Computed values

Q: What does DFT (r2SCAN) give for GaRuNiMg (No. 47)?
A: The electrons per atom (filled shells, Ni 3d) is 9.0, the band centre from the Fermi level (filled shells, Ni 3d) is -1.38 eV, the electrons per atom (filled shells, Ru 4d) is 7.8, the band centre from the Fermi level (filled shells, Ru 4d) is -1.89 eV, the electrons per atom (filled shells, Ga 4s) is 1.2 and the band centre from the Fermi level (filled shells, Ga 4s) is -7.04 eV.

Q: What does r²SCAN+rVV10 give for PbAuSb (No. 186)?
A: The electrons per atom (filled shells, Sb 5s) is 1.7, the band centre from the Fermi level (filled shells, Sb 5s) is -9.50 eV, the electrons per atom (filled shells, Sb 5p) is 3.5 and the band centre from the Fermi level (filled shells, Sb 5p) is -3.27 eV.

Task: estimate the r²SCAN+rVV10 result for C6H4Br2S3 (P21/c).
Answer: electrons per atom (filled shells, C 2p) 3.1, electrons per atom (filled shells, H 1s) 0.6, band centre from the valence band top (filled shells, H 1s) -6.13 eV, electrons per atom (filled shells, S 3p) 4.0, band centre from the valence band top (filled shells, S 3p) -3.75 eV and electrons per atom (filled shells, Br 4p) 5.0

Q: What does r²SCAN+rVV10 give for rhombohedral Sb2Se3?
A: The electrons per atom (filled shells, Sb 5s) is 1.9, the band centre from the valence band top (filled shells, Sb 5s) is -8.81 eV, the electrons per atom (filled shells, Sb 5p) is 2.5, the electrons per atom (filled shells, Se 4p) is 4.4 and the band centre from the valence band top (filled shells, Se 4p) is -3.19 eV.